{"compound": "Sr2Ga3Al5", "space_group": "Ibam", "method": "DFT (r2SCAN)", "number of 4s electrons per gallium atom in filled states": 1.1, "normalized first moment of the occupied Ga 4s projected density of states about EF [eV]": -6.92, "number of 4p electrons per gallium atom in filled states": 2.5, "normalized first moment of the occupied Ga 4p projected density of states about EF [eV]": -3.18, "number of 3p electrons per aluminum atom in filled states": 2.2, "normalized first moment of the occupied Al 3p projected density of states about EF [eV]": -3.50}
{"compound": "NiIrTeO6", "space_group": "P-31c", "method": "r2SCAN+U", "number of 3d electrons per nickel atom in filled states": 8.2, "normalized first moment of the occupied Ni 3d projected density of states about EF [eV]": -3.81, "number of 5d electrons per iridium atom in filled states": 6.7, "normalized first moment of the occupied Ir 5d projected density of states about EF [eV]": -3.38, "number of 5s electrons per tellurium atom in filled states": 0.8, "normalized first moment of the occupied Te 5s projected density of states about EF [eV]": -10.52}
{"compound": "GaInPd2Ba", "space_group": "#129", "method": "DFT (r2SCAN)", "number of 5p electrons per barium atom in filled states": 5.9, "normalized first moment of the occupied Ba 5p projected density of states about EF [eV]": -13.47, "number of 4d electrons per palladium atom in filled states": 9.4, "normalized first moment of the occupied Pd 4d projected density of states about EF [eV]": -3.06, "number of 5s electrons per indium atom in filled states": 1.3, "normalized first moment of the occupied In 5s projected density of states about EF [eV]": -5.39}
{"compound": "Ho2(CO3)(OH)4", "space_group": "P21/c", "method": "r2SCAN+rVV10", "number of 2p electrons per oxygen atom in filled states": 4.9, "mean energy of the filled oxygen 2p states measured from the valence band edge [eV]": -2.45}